formula	space group	case	theory	remark	result
YZrAg2	Amm2	-	GGA-PBEsol	-	lowest q = 0 optical phonon frequency ν<sub>opt</sub> (minus sign if imaginary) 81.00 1/cm
AgAu5In2	I4/mmm	-	HISS	doubtful: it relaxed to a cell whose proportions differ from the given one's by over 8%	DOS near E<sub>F</sub> (about ±0.2 eV) 0.256 states/eV per atom
In<sub>6</sub>PAs<sub>4</sub>Sb	P3m1	-	r2SCAN meta-GGA	-	mean atomic volume 29 Å^3/atom
Li<sub>2</sub>YLuSeS<sub>3</sub>	Pm	-	AM05	-	hole effective mass m<sub>h</sub>* harmonically averaged over directions 0.834 m_e
Ag1 O4 Se1	P$\bar{1}$, triclinic	-	GGA-PBEsol	-	bulk elastic modulus 22 GPa
CsLiH<sub>2</sub>	R3m	-	HSE06 hybrid DFT	-	lowest q = 0 optical phonon frequency ν<sub>opt</sub> (minus sign if imaginary) -181.0 1/cm
CdHgZn2S4	R3m	-	HSE06 hybrid DFT	without LO-TO splitting	top zone-centre optical mode 331 1/cm
RuRh<sub>2</sub>Pt	P4/mmm	-	mBEEF	-	formation energy -0.1 eV/atom
CaMgSe<sub>2</sub>	R3m	-	AM05	-	mean atomic volume 23 Å^3/atom
FrTlIBr	P2/m	-	GGA-PBEsol	-	mean atomic volume 46 Å^3/atom
MgAuIn	F-43m	-	DFT-LDA	-	bulk elastic modulus 81 GPa
HfZr2C2	R-3m	-	GGA-PBEsol	-	lowest q = 0 optical phonon frequency ν<sub>opt</sub> (minus sign if imaginary) 131.3 1/cm; phonon contribution to the basal-plane electrical resistivity at 300 K 14.57 μΩ-cm; phonon-induced electrical resistivity in the c direction at 300 K 38.24 μΩ-cm; electron-phonon mass enhancement parameter λ 0.162; average distance an electron travels between collisions at 300 K 12.02 nm
RbBiSTe	R3m	-	AFQMC	-	atomisation energy per atom 3.000 eV/atom
Ga<sub>4</sub>PSb<sub>3</sub>	P3m1	-	r2SCAN meta-GGA	-	mass per unit volume 5.264 g cm⁻³; mean nearest-neighbor separation 2.541 Å; length of lattice vector a 4.208 Å; cell length c 13.89 Å; mean Ga-site bond distance (CN = 4) 2.588 Å
Sr<sub>2</sub>GeTe<sub>2</sub>F<sub>2</sub>	P-4m2	-	GGA-PBEsol	-	conduction-band effective mass 0.26 m_e
VZrSnSe6	R3	-	r2SCAN+rVV10	-	formation energy -0.8 eV/atom
BaGeAs2O8	C2/m	-	GGA-PBEsol	-	mean atomic volume 14 Å^3/atom
BaSrPd<sub>4</sub>Sn<sub>4</sub>	P-1	-	BEEF-vdW	-	DOS near E<sub>F</sub> (about ±0.4 eV) 0.497 states/eV per atom
3R-copper(I) aluminate	-	uniaxial strain ε = +1% along [0001]	GGA-PBEsol	-	total energy per atom referenced to zero strain 1.550 meV/atom; longitudinal stress in uniaxial tension (+) or compression (−) 5.232 GPa
LiBaSH	P4/nmm	-	GGA-PBEsol	-	mean atomic volume 20 Å^3/atom
Rb4HCl2Br	P2/m	-1% uniaxial strain along [100]	HSE06 hybrid DFT	-	longest Cl–neighbour distance in the first coordination sphere 3.404 Å; ⟨ε<sub>⊥</sub>⟩ 0.305 %
TaTiRu<sub>3</sub>Co<sub>3</sub>	P4mm	-	GGA-PBEsol	-	elastic constant C<sub>44</sub> 165.8 GPa; VRH Poisson's ratio 0.306; speed of sound (longitudinal, polycrystalline) 6.110 km s⁻¹; transverse wave speed c<sub>T</sub> in a polycrystalline solid 3.229 km s⁻¹; Debye temperature (elastic) 460.4 K
Ca<sub>2</sub>La<sub>4</sub>Sn<sub>2</sub>CN	I4/mmm	-	HSE06 hybrid DFT	-	DOS near E<sub>F</sub> (about ±0.4 eV) 0.262 states/eV per atom; shear modulus (VRH average) 49.69 GPa; polycrystalline Young's modulus (Hill) 119.5 GPa; Γ-point frequency of the computational cell's topmost phonon branch 411.1 1/cm; VRH Poisson's ratio 0.203; speed of sound (longitudinal, polycrystalline) 4.864 km s⁻¹
SrAgGa<sub>3</sub>	I4mm	-	MACE-MPA-0 (machine-learned potential)	-	bulk elastic modulus 45 GPa